1. TaNiP (space group Pnma): DFT (r2SCAN) one-dimensional r.m.s. amplitude of vibration of tantalum atoms at 298 K 0.056 Å, one-dimensional r.m.s. amplitude of vibration of nickel atoms at 298 K 0.070 Å, one-dimensional r.m.s. amplitude of vibration of phosphorus atoms at 298 K 0.061 Å
2. Suzuki phase Na6CdCl8: DFT (r2SCAN) one-dimensional r.m.s. amplitude of vibration of sodium atoms at 298 K 0.149 Å, one-dimensional r.m.s. amplitude of vibration of cadmium atoms at 298 K 0.129 Å, one-dimensional r.m.s. amplitude of vibration of chlorine atoms at 298 K 0.134 Å
3. Cu4ZrTe4 (space group I-42m): r2SCAN+rVV10 one-dimensional r.m.s. amplitude of vibration of copper atoms at 298 K 0.117 Å, one-dimensional r.m.s. amplitude of vibration of zirconium atoms at 298 K 0.080 Å, one-dimensional r.m.s. amplitude of vibration of tellurium atoms at 298 K 0.099 Å
4. CoAsS (space group Pmn21): DFT (r2SCAN) one-dimensional r.m.s. amplitude of vibration of cobalt atoms at 298 K 0.055 Å, one-dimensional r.m.s. amplitude of vibration of arsenic atoms at 298 K 0.058 Å, one-dimensional r.m.s. amplitude of vibration of sulfur atoms at 298 K 0.060 Å